sphalerite zinc selenide, In–vacancy complex (In$_{\mathrm{Zn}}$–V$_{\mathrm{Zn}}$), charge -1, atom: Se with 2 Zn at 2.42 Å and 1 In at 2.53 Å, 2.2 Å from the defect; DFT-r2SCAN; ground-state Bader charge of Se -0.69 e; defect-induced change in the Bader charge on selenium 0.11 e